Calculations on gaseous RhOCl3 with ωB97X-D3(BJ) yield a μ_tot of 0.66 D. With ωB97M-V without VV10//ωB97X-D3(BJ), we obtain for gaseous B(NH3) (name: ammineboron) a μ_tot of 6.08 D. Calculations on gaseous WCl5(OH) (name: pentachloro(hydroxo)tungsten) with ωB97M-V without VV10//ωB97X-D3(BJ) yield a μ_tot of 2.04 D. Calculations on gaseous SnCl2(NMe3) with PBE0-D3(BJ) yield a molecular dipole of 6.08 D, a highest occupied molecular orbital (HOMO) energy of -6.96 eV, a calculated ε_LUMO − ε_HOMO of 5.88 eV, an E_ZPE of 329.2 kJ mol⁻¹, a standard molar entropy at 298 K of 430 J/(mol K) and a harmonic frequency of the strongest IR band of 3027 cm^-1.